DFT-r2SCAN gives the (011) surface of Sr3CaFe4O12 (space group Amm2) (ending in half a plane of O over Sr2Fe2O) a WF of 5.7 eV.
r2SCAN+rVV10 with HSE06 band edges gives a Sb vacancy (V_Sb) in GaCdSbS (space group R3m, No. 160) (at the defect's most favorable μ limit) (remark: further charges may be stable) a formation energy at the VBM for charge state +3 of 2.85 eV, a formation energy at the VBM for charge state +1 of 2.37 eV, a formation energy at the VBM for charge state 0 of 2.72 eV and a formation energy at the VBM for charge state -1 of 2.85 eV.
DFT-HSE06 gives a substitutional K impurity at the Ba site (K_Ba) in pseudowollastonite-type barium metagermanate (Wyckoff site 4c, atomic coordinates 0.25, 0.25, 0) (remark: further charges may be stable) a (−/0) thermodynamic transition level above the valence band edge of 0.75 eV and a (−/0) thermodynamic transition level below the conduction band edge of 4.66 eV.
r2SCAN with HSE06 band edges gives a substitutional Hf impurity at the Y site (Hf_Y) in cubic Y3KF10 (at the defect's most favorable μ limit) an energy of defect formation with the Fermi level at the gap centre of -2.21 eV.
r2SCAN+U predicts that a disordered solid solution of Co0.25Mg0.75CrO4 (space group Cmcm, No. 63) has an avg. NN spacing (Co–O) of 2.08 angstrom and an avg. NN spacing (Mg–O) of 2.09 angstrom.
r2SCAN+rVV10 with HSE06 band edges gives a substitutional Ho impurity at the Rb site (Ho_Rb) in ordered Cs0.4Rb0.6Br (space group C2/m, No. 12) (2a site at (0, 0, 0)) (remark: further charges may be stable) an unpaired electron count excluding 4f shells at charge +2 of 0.00 and an unpaired electron count excluding 4f shells at charge +1 of 1.
r2SCAN with HSE06 band edges predicts that a substitutional Al impurity at the Ge site (Al_Ge) in GeS2O6 (space group P2_1/c, No. 14) (remark: further charges may be stable) has a free-to-bound emission linewidth at room temperature (electron capture in charge state 0) of 0.96 eV.
DFT-r2SCAN predicts that the (0001) surface plane of RhSrTeO6 (space group P-31c, No. 163) (terminated by a half layer of Sr, with 3 O beneath) has a theoretical energy gap at the surface of 0.32 eV.
DFT-r2SCAN predicts that a disordered solid solution of V3Si0.25Ir0.75 (space group Pm-3n, No. 223) has a formation energy of -0.5 eV/atom.
r2SCAN with HSE06 band edges predicts that interstitial O (O_i) in SrY2O4 (strontium yttrate) (space group Cmcm, No. 63) (at the defect's most favorable μ limit) has an energy of defect formation with the Fermi level at the gap centre of 1.88 eV.
r2SCAN+U gives the (001) surface of YCrO3 (space group Pnma) (ending in 2 O over O) a lowest empty surface level below the bottom of the conduction band of 0.68 eV and a direction-averaged surface stress (tensile positive) of 1.5 N/m.
DFT-HSE06 gives the (110) surface plane of Ni5O6 (space group C2/m, No. 12) (O-terminated, with Ni beneath, from the bulk band edges) an E_vac − E_CBM of 5.2 eV.
DFT-r2SCAN predicts that the (001) surface plane of Pr3SbO7 (space group Cmcm, No. 63) (Pr2O3-terminated, with 2 O beneath, from the bulk band edges) (remark: 4f levels left out) has an E_vac − E_CBM of 0.9 eV.
DD-RSH-CAM predicts that the H interstitial (H_i) in TiSi2O6 (space group C2/c, No. 15) has a (0/+) thermodynamic transition level above the valence band edge of 4.51 eV and a (0/+) thermodynamic transition level below the conduction band edge of 2.94 eV.
DFT-r2SCAN gives the (100) surface of Ba4Zr3O10 (space group I4/mmm) (ending in Ba4Zr3O10 over Ba4Zr3O10) a change in distance of the outermost Zr atoms from the slab midplane on relaxation of -0.12 angstrom and a change in distance of the outermost Ba atoms from the slab midplane on relaxation of -0.15 angstrom.
DFT-HSE06 gives Cu on Ga's site next to Ga on As's site in zinc-blende GaAs (space group F-43m) (remark: Cu_Ga–Ga_As(+2) can rearrange into a lower defect; Cu_Ga–Ga_As can rearrange into a lower defect) a (0/2+) thermodynamic transition level above the valence band edge of 0.45 eV and a (0/2+) thermodynamic transition level below the conduction band edge of 0.90 eV.
r2SCAN+rVV10 with HSE06 band edges predicts that Na on Sr's site in rock-salt SrSe (space group Fm-3m) (remark: further charges may be stable) has an unpaired electron number in the q = 0 state of 1 and an unpaired electron number in the q = -1 state of 0.00.
DFT-HSE06 predicts that the P-vacancy pair (P_Si–V_Ge) in zinc-blende Si0.5Ge0.5 (ordered alloy structure) (remark: P_Si–v_Ge(0) can rearrange into a lower defect; shallow levels aren't counted) has an upper limit of the stable charge-state range of 0 e.
DFT-HSE06 gives the (010) surface plane of Al4Ba3O9 (space group P-1, No. 2) (O-terminated, with 2 Al beneath, from the bulk band edges) an E_vac − E_VBM of 6.5 eV.
DFT-r2SCAN predicts that the (100) surface plane of orthorhombic perovskite yttrium indate (terminated by 2 O, with YO beneath) has a change in distance of the outermost O atoms from the slab midplane on relaxation of -0.31 angstrom.
r2SCAN with HSE06 band edges gives Cr on C's site in 4H-SiC (space group P63mc) (site 2a at 0 0 0.19) (remark: further charges may be stable) a FWHM at room temperature of the luminescence from hole capture by a centre of charge 0 of 0.46 eV.
DFT-r2SCAN predicts that the (110) surface plane of ordered ScSe0.25S0.75 (space group Cmmm, No. 65) (terminated by a half layer of SeS, with 2 Sc beneath) has a WF of 4.6 eV.
PBE0 predicts that the Ba-S pair (Ba_Hf–S_O) in baddeleyite-type hafnium dioxide has a binding energy (isolated defects minus complex) for Ba_Hf[2−] + S_O[2+] → (Ba_Hf–S_O)[0] of 2.13 eV and a binding energy (isolated defects minus complex) for Ba_Hf[2−] + S_O[0] → (Ba_Hf–S_O)[2−] of 0.66 eV.
DFT-r2SCAN predicts that the (0001) surface of TaFe2 (space group P63/mmc) (ending in Ta over Fe and, on the other side, ending in 3 Fe over Ta) has an average surface energy of the two slab faces of 2.89 J m⁻² and a tensile surface stress averaged over both faces and all in-plane directions of 2.1 N/m.
DFT-r2SCAN predicts that the (111) surface plane of β-osmium tetraphosphide (space group P-1, No. 2) (P-terminated, with P and Os beneath) has a direction-averaged surface stress (tensile positive) of 0.5 N/m.
r2SCAN with HSE06 band edges predicts that Sr on Ag's site in AgGa3As2Se2 (space group P-4m2) (in the growth that favours it most) has an energy of defect formation with the Fermi level at the gap centre of 1.40 eV.
DFT-r2SCAN predicts that interstitial H in cubic BAs (space group F-43m) has a (0/+) thermodynamic transition level above the valence band edge of 0.33 eV and a (−/0) thermodynamic transition level above the valence band edge of 0.76 eV.
DFT-HSE06 predicts that Cl on O's site next to a vacancy of Zr in monoclinic ZrO2 (space group P21/c) (remark: Cl_O–v_Zr(+1) can rearrange into a lower defect; the host may rearrange around Cl_O–v_Zr(+1); Cl_O–v_Zr can rearrange into a lower defect; shallow levels aren't counted) has an upper limit of the stable charge-state range of 1 e.
r2SCAN+rVV10 predicts that the (001) surface plane of Ba3Ge2N2 (space group P2_1/m, No. 11) (BaGe-terminated, with N beneath) has a change in distance of the outermost Ba atoms from the slab midplane on relaxation of -0.02 angstrom.
r2SCAN on a learned potential's paths gives O migration by the vacancy mechanism in Sr2Ti7O16 (space group R-3) (charge: -2, path: the easiest that leads in all three directions) a 3D migration barrier of 2.93 eV.
PBE0 gives the vacancy-H pair (V_O–H_i) in theta-aluminium oxide a binding energy (isolated defects minus complex) for V_O[2+] + H_i[+] → (V_O–H_i)[3+] of -0.61 eV and a binding energy (isolated defects minus complex) for V_O[0] + H_i[−] → (V_O–H_i)[−] of 0.03 eV.
DFT-r2SCAN gives the C-O pair (C_Si–O_i) in beta-trisilicon tetranitride (space group P6_3/m, No. 176) (remark: C_Si–O_i(-4) can rearrange into a lower defect; some electrons of C_Si–O_i(-4) may be the host's own; C_Si–O_i(-4) may not be converged; C_Si–O_i can rearrange into a lower defect; the host may rearrange around O_i(-2)) a binding energy (isolated defects minus complex) for C_Si[2−] + O_i[2−] → (C_Si–O_i)[4−] of -0.74 eV.